Simulation summary

Calculations on a (010) slab of CdS3Zn2 [Cc, monoclinic] (CdZnS-terminated, with S beneath, from the bulk band edges) with r²SCAN yield an ionization potential (IP) of 6.23 eV.

With r²SCAN with HSE06 band edges, we obtain for B vacancy in Al4B6O15 [R3] (site 9b at 0.18 0.04 0.31) a (2−/−) CTL above the VBM of 3.57 eV, a (2−/−) CTL below the CBM of 4.19 eV, a (3−/2−) CTL above the VBM of 4.54 eV and a (3−/2−) CTL below the CBM of 3.23 eV.